the first transition state in the aqueous cleavage of the Si-H bond of Si(SiH3)(OH)2-H (a cluster model of silicon) by HF with H3O⁺ (3 further explicit waters, etchant at 1 mol/L, its parts already together, associative path; at this point: Si-F forms and 3 H transfers) was studied in ωB97M-V/SMD//B3LYP-D4, where its Si-H Wiberg bond order (bond to the leaving group) equals 0.87, its intrinsic atomic orbital charge on the central Si equals 1.20 e, its intrinsic atomic orbital charge on the leaving H equals -0.19 e and its Si-F Wiberg bond order (forming bond) equals 0.19. Within ωB97M-V/SMD//B3LYP-D4, the second transition state in the aqueous oxidation of the Si-H bond of Si(OSiH3)2(SiH3)-H (a cluster model of silicon's native oxide) by ClO⁻ (3 further explicit waters, etchant at 1 mol/L, multistep oxidation; at this point: H-O forms, Si-H breaks and O-Cl breaks) is found to have a Si-H Wiberg bond order (bond to the leaving group) of 0.60, an intrinsic atomic orbital charge on the central Si of 1.27 e and an intrinsic atomic orbital charge on the leaving H of -0.20 e. Within ωB97M-V/SMD//B3LYP-D4, the intermediate in the aqueous cleavage of the Si-H bond of Si(SiH3)(SnH3)(OH)-H (a cluster model of SiGeSn) by HF2⁻ (3 further explicit waters, etchant at 1 mol/L, associative path; at this point: adduct) is found to have a Si-H Wiberg bond order (bond to the leaving group) of 0.87, an intrinsic atomic orbital charge on the central Si of 1.10 e, an intrinsic atomic orbital charge on the leaving H of -0.18 e and a Si-F Wiberg bond order (new bond) of 0.48. the first intermediate in the aqueous cleavage of the Si-H bond of Si(SiH3)3-H (a cluster model of silicon) by OH⁻ (2 further explicit waters, etchant at 1 mol/L, associative path; at this point: adduct) was studied in ωB97M-V/SMD//B3LYP-D4, where its Si-H Wiberg bond order (bond to the leaving group) equals 0.88, its intrinsic atomic orbital charge on the central Si equals 0.41 e, its intrinsic atomic orbital charge on the leaving H equals -0.16 e and its Si-O Wiberg bond order (new bond) equals 0.40. Within ωB97M-V/SMD//B3LYP-D4, the first transition state in the aqueous cleavage of the Si-H bond of SiH(NH2)2-H (a cluster model of hydrogen-rich nitride or polysilazane) by HF (3 further explicit waters, etchant at 1 mol/L, associative path; at this point: Si-F forms) is found to have a Si-H Wiberg bond order (bond to the leaving group) of 0.90, an intrinsic atomic orbital charge on the central Si of 1.25 e, an intrinsic atomic orbital charge on the leaving H of -0.17 e and a Si-F Wiberg bond order (forming bond) of 0.09. Within ωB97M-V/SMD//B3LYP-D4, the first transition state in the aqueous oxidation of the Si-H bond of Si(SiH3)3-H (a cluster model of silicon) by H2O2 (1 further explicit water, etchant at 1 mol/L, multistep oxidation; at this point: Si-O forms) is found to have a Si-H Wiberg bond order (bond to the leaving group) of 0.83, an intrinsic atomic orbital charge on the central Si of 0.11 e, an intrinsic atomic orbital charge on the leaving H of -0.21 e and a Si-O Wiberg bond order (forming bond) of 0.15. the second transition state in the aqueous oxidation of the Si-H bond of SiH2(GeH3)-H (a cluster model of SiGe) by ClO⁻ (3 further explicit waters, etchant at 1 mol/L, multistep oxidation; at this point: H-O forms, Si-H breaks and O-Cl breaks) was studied in ωB97M-V/SMD//B3LYP-D4, where its Si-H Wiberg bond order (bond to the leaving group) equals 0.62, its intrinsic atomic orbital charge on the central Si equals 0.71 e and its intrinsic atomic orbital charge on the leaving H equals -0.11 e. Within ωB97M-V/SMD//B3LYP-D4, the first transition state in the aqueous oxidation of the Si-H bond of Si-H at a corner of a ten-atom cage cut from silicon and capped with H, as on a (111) face (a cluster model of silicon) by H2O2 with F⁻ (3 further explicit waters, etchant at 1 mol/L, its parts already together, multistep oxidation; at this point: Si-O forms and 2 H transfers) is found to have a Si-H Wiberg bond order (bond to the leaving group) of 0.93, an intrinsic atomic orbital charge on the central Si of 0.19 e, an intrinsic atomic orbital charge on the leaving H of -0.11 e and a Si-O Wiberg bond order (forming bond) of 0.13.